Formula  Symmetry  System  Theory  Remark  Result
epsilon-Fe  -  cobalt at a substitutional site, 1 of 36 replaced  r²SCAN  doubtful: the cells may be in different spin or electronic states, so their differences needn't come from the stated change  avg. dopant–NN distance (12 neighbors) 2.563 Å
VCo3  Pm-3m  Nb substituting for Co, 16.7% Nb  GGA-PBEsol  -  avg. dopant–NN distance (12 neighbors) 2.531 Å; per-atom volume change ΔV/V0 10.10 %
hexagonal Fe11Co  P-6m2  iron-site aluminum (site 6 of 6), 9.09% Al-doped  r²SCAN  doubtful: the cells may be in different spin or electronic states, so their differences needn't come from the stated change  avg. dopant–NN distance (12 neighbors) 2.562 Å
anticotunnite Mg2Si  -  magnesium-site barium (12-fold site), 1 of 16 replaced  r²SCAN  -  avg. dopant–NN distance (12 neighbors) 3.423 Å; per-atom volume change ΔV/V0 8.510 %
orthorhombic BaTiO3  C222_1  barium-site lutetium (site 1 of 2), 1 of 6 replaced  r²SCAN  doubtful: the result may have an error that comes from the set-up or the analysis  avg. dopant–NN distance (12 neighbors) 2.789 Å
hexagonal InSn  P-6m2  indium-site cadmium, 1 of 18 replaced  r²SCAN  -  avg. dopant–NN distance (12 neighbors) 3.321 Å; per-atom volume change ΔV/V0 -0.337 %
PtAg3  Pm-3m  Al substituting for Ag, 1 in 24  r²SCAN  -  avg. dopant–NN distance (12 neighbors) 2.814 Å; per-atom volume change ΔV/V0 -0.518 %
tetragonal Fe3Pt2Ni7  P-4m2  iron-site cobalt (next to 8 Ni and 4 Pt), 8.33% Co-doped  r²SCAN  doubtful: the differences between the cells may be largely numerical noise or rounding  avg. dopant–NN distance (12 neighbors) 2.578 Å